DFT results

Q: What does DFT (r2SCAN) give for ordered Ti3Ga0.5Al0.5 in P-6m2, no. 187?
A: The d ln μ/d ln V of the magnetic moment μ is 11.1 and the inverse volume compressibility is 116 GPa.